MACE-MPA-0 (machine-learned potential) gives Sr2IrZn in #160 a V/N of 32.9 A^3/atom.

MEAM (force field) predicts that MnNi7 in #225 (under biaxial strain of -1.5% in the (001) plane) has a V/N of 11.0 A^3/atom.

SevenNet-0 (machine-learned potential) gives Zr2Ti3Ir in R-3m a bulk modulus B of 144 GPa.

vdW-DF3-opt2 predicts that In2PSb in R3m (remark: doubtful: it includes the strain energy of another functional's geometry) has a formation energy of -0.08 eV atom⁻¹.

DFT (r2SCAN) predicts that YZrAg2 in #38 has a density of electronic states g(E) within roughly 0.2 eV on either side of the Fermi level of 1.187 states/eV per atom, a mean carrier speed at the Fermi energy of 2.056 10⁵ m/s, an orientationally averaged unscreened plasma frequency of 3.128 eV and an orientation-averaged ρλ product of 13.12 10⁻¹⁶ Ω m².

DFT (r2SCAN) predicts that Ta3Se in #223 has a lowest optical phonon frequency at Γ (imaginary shown as negative) of 81.47 cm-1.

MS0 predicts that SnNi3Ge2 in #191 has a V/N of 14.5 A^3/atom.

PET-OMat-S (machine-learned potential) predicts that Nb5In in #189 (remark: without LO-TO splitting) has an ω_max(Γ) of 204 cm-1.

DFT-LDA predicts that rock-salt TaC in Fm-3m (+3% uniaxial strain along [110]) (remark: doubtful) has an E_strained − E_unstrained of 13.90 meV per atom.

DFT-LDA predicts that MoGeO2 in C2/m (on the lattice of MoSnO2) has a total magnetic moment per atom of 0.00 Bohr magnetons per atom.

HSE12 predicts that Ti3AuAl2 in #123 (remark: without LO-TO splitting) has an ω_max(Γ) of 315 cm-1.

r2SCAN+D4 predicts that Sr3CaGa2 in P4/mmm has a density of electronic states g(E) within roughly 0.2 eV on either side of the Fermi level of 0.682 states/eV per atom.

r2SCAN+rVV10 predicts that VCo3Al2 in #123 has a density of electronic states g(E) within roughly 0.2 eV on either side of the Fermi level of 0.576 states/eV per atom, a spin polarisation in the vicinity of the Fermi level of 77.47 % and a maximum spin magnetic moment on a single atom of 1.021 μB.

DFT (PBEsol) gives Li2AgCl3 in Immm (remark: without LO-TO splitting) an ω_max(Γ) of 380 cm-1.

v2-sregTM gives SnGe2C in #160 ((0001) plane strained biaxially by +2%, remaining dimensions unchanged) a density of electronic states g(E) within roughly 0.2 eV on either side of the Fermi level of 0.059 states/eV per atom.

LAK predicts that YAgNiB2C in #119 has a density of electronic states g(E) within roughly 0.2 eV on either side of the Fermi level of 0.445 states/eV per atom.